Formula, Case, Theory, Hirshfeld charge on the Hf atom [e], Hirshfeld charge on the trichlorosilyl ligand [e], Hirshfeld charge on each dimethylamido ligand [e]
gaseous Hf(SiCl3)(NMe2)3, name: tris(dimethylamido)(trichlorosilyl)hafnium, ωB97X-D3(BJ), 0.59, -0.30, -0.10